First-principles data

Q: What does r²SCAN give for Ni₃Co₃S₈ (R3̄m, no. 166)?
A: The Ni 3d electron count per atom (filled states) is 8.7, the band center ε_3d − EF of occupied Ni states is -2.32 eV, the Co 3d electron count per atom (filled states) is 7.7, the band center ε_3d − EF of occupied Co states is -2.08 eV, the S 3p electron count per atom (filled states) is 4.5 and the band center ε_3p − EF of occupied S states is -4.44 eV.

Q: What does r²SCAN give for Y₃Pd₄In₇ (C2/m, no. 12)?
A: The In 5p electron count per atom (filled states) is 2.2 and the band center ε_5p − EF of occupied In states is -2.98 eV.

Task: estimate the r²SCAN result for SrRh6GeSb3 (P-6m2).
Answer: Rh 4d electron count per atom (filled states) 8.5, band center ε_4d − EF of occupied Rh states -2.62 eV, Ge 4s electron count per atom (filled states) 1.4, band center ε_4s − EF of occupied Ge states -9.62 eV, Ge 4p electron count per atom (filled states) 2.7 and band center ε_4p − EF of occupied Ge states -4.38 eV

Q: What does r²SCAN give for Mg4Ag3Au2 (C2/m)?
A: The Ag 4d electron count per atom (filled states) is 9.9, the band center ε_4d − EF of occupied Ag states is -5.20 eV, the Au 5d electron count per atom (filled states) is 9.8 and the band center ε_5d − EF of occupied Au states is -5.01 eV.

Q: What does r²SCAN give for W₂Co₃P (P6₃/mmc, no. 194)?
A: The W 5d electron count per atom (filled states) is 5.1, the band center ε_5d − EF of occupied W states is -3.13 eV, the Co 3d electron count per atom (filled states) is 7.9, the band center ε_3d − EF of occupied Co states is -2.38 eV, the P 3p electron count per atom (filled states) is 3.6 and the band center ε_3p − EF of occupied P states is -6.28 eV.

Task: estimate the r²SCAN result for In₈Sn₃ (C2/m, no. 12).
Answer: In 5s electron count per atom (filled states) 1.3, band center ε_5s − EF of occupied In states -4.55 eV, In 5p electron count per atom (filled states) 1.7, band center ε_5p − EF of occupied In states -3.78 eV, Sn 5s electron count per atom (filled states) 1.6 and band center ε_5s − EF of occupied Sn states -6.53 eV

Q: What does r²SCAN give for DyPdBi (F4̄3m, no. 216)?
A: The Dy 5d electron count per atom (filled states) is 2.0, the normalized first moment of the occupied Dy 5d projected density of states about the VBM is -2.88 eV, the Pd 4d electron count per atom (filled states) is 9.3, the normalized first moment of the occupied Pd 4d projected density of states about the VBM is -3.84 eV, the Bi 6s electron count per atom (filled states) is 1.6 and the normalized first moment of the occupied Bi 6s projected density of states about the VBM is -11.65 eV.

Q: What does r²SCAN give for HfTiMoZn (P4mm)?
A: The Hf 5d electron count per atom (filled states) is 3.2, the band center ε_5d − EF of occupied Hf states is -1.87 eV, the Ti 3d electron count per atom (filled states) is 2.9, the band center ε_3d − EF of occupied Ti states is -1.37 eV, the Mo 4d electron count per atom (filled states) is 5.5 and the band center ε_4d − EF of occupied Mo states is -1.69 eV.

Task: estimate the r²SCAN result for CaTiF6 (Fm-3m).
Answer: Ti 3d electron count per atom (filled states) 1.7, normalized first moment of the occupied Ti 3d projected density of states about the VBM -2.48 eV, F 2p electron count per atom (filled states) 5.6 and normalized first moment of the occupied F 2p projected density of states about the VBM -1.28 eV

Q: What does r²SCAN give for Y₃IrSi₂ (Pnma, no. 62)?
A: The Y 4d electron count per atom (filled states) is 2.0, the band center ε_4d − EF of occupied Y states is -2.10 eV, the Ir 5d electron count per atom (filled states) is 8.1, the band center ε_5d − EF of occupied Ir states is -3.01 eV, the Si 3p electron count per atom (filled states) is 3.1 and the band center ε_3p − EF of occupied Si states is -2.37 eV.

Task: estimate the r²SCAN result for Ba₂ScPt₄Sn₃ (P4̄m2, no. 115).
Answer: Ba 5p electron count per atom (filled states) 6.0, band center ε_5p − EF of occupied Ba states -13.44 eV, Sc 3d electron count per atom (filled states) 1.7, band center ε_3d − EF of occupied Sc states -2.40 eV, Pt 5d electron count per atom (filled states) 9.2 and band center ε_5d − EF of occupied Pt states -3.30 eV

Q: What does r²SCAN give for Ca₂AgSbO₆ (P2₁/m, no. 11)?
A: The Ag 4d electron count per atom (filled states) is 9.1, the normalized first moment of the occupied Ag 4d projected density of states about the VBM is -3.88 eV, the Sb 5s electron count per atom (filled states) is 0.7, the normalized first moment of the occupied Sb 5s projected density of states about the VBM is -7.47 eV, the Sb 5p electron count per atom (filled states) is 1.1 and the normalized first moment of the occupied Sb 5p projected density of states about the VBM is -4.08 eV.

Q: What does r²SCAN give for La₂IrCuGe₄ (Amm2, no. 38)?
A: The Cu 3d electron count per atom (filled states) is 9.7, the band center ε_3d − EF of occupied Cu states is -3.51 eV, the Ge 4s electron count per atom (filled states) is 1.4, the band center ε_4s − EF of occupied Ge states is -8.76 eV, the Ge 4p electron count per atom (filled states) is 2.8 and the band center ε_4p − EF of occupied Ge states is -3.11 eV.

Task: estimate the r²SCAN result for Pd₄GeAs (Pnma, no. 62).
Answer: As 4s electron count per atom (filled states) 1.7, band center ε_4s − EF of occupied As states -11.90 eV, As 4p electron count per atom (filled states) 3.4 and band center ε_4p − EF of occupied As states -4.70 eV

Q: What does r²SCAN give for ZrNiGe₂ (P4/nmm, no. 129)?
A: The Ge 4p electron count per atom (filled states) is 2.9 and the band center ε_4p − EF of occupied Ge states is -3.28 eV.

Task: estimate the r2SCAN+rVV10 result for C₁₉H₁₆FN₃O (P1̄, no. 2).
Answer: N 2p electron count per atom (filled states) 3.1, normalized first moment of the occupied N 2p projected density of states about the VBM -4.46 eV, F 2p electron count per atom (filled states) 5.3 and normalized first moment of the occupied F 2p projected density of states about the VBM -5.81 eV